Computed values

| Crystal | Symmetry | Functional | Result |
|---|---|---|---|
| O6 Se1 Ti2 Tl6 | C2/m | r2SCAN+rVV10 | D_calc 7.36 g/cm3; decomposition energy (negative if stable) 33 meV per atom; E_coh 4.64 eV/atom |
| Cs4Pd | P4/mcc | r2SCAN+rVV10 | D_calc 2.92 g/cm3; E_coh 1.43 eV/atom; density of states at the Fermi level 0.411 per eV per atom |
| InMo3Te3 | P63/m | r²SCAN | D_calc 7.10 g/cm3; decomposition energy (negative if stable) -4 meV per atom; E_coh 4.02 eV/atom |
| La1 O6 Sb1 Si1 | P-6c2 | r²SCAN | D_calc 5.63 g/cm3; decomposition energy (negative if stable) 30 meV per atom; E_coh 5.83 eV/atom |